Crystal	Symmetry	Case	Theory	Remark	Work function Φ [eV]
PdCu<sub>8</sub>	-	(100)-oriented film, roughly 12 Å in thickness, corresponding to a {110} face of the cubic parent	HSE06	doubtful	4.34
HfSnSe<sub>4</sub>	-	two-dimensional crystal	vdW-DF3-opt2	-	6.04
ZrPd<sub>5</sub>Ag<sub>2</sub>	I4/mmm	(100) face, film 8.1 angstroms in thickness	PBEsol	-	4.66
ScIn<sub>2</sub>N<sub>3</sub>	P-3m1	(10-10) face, film 5.6 angstroms in thickness	r2SCAN	-	5.19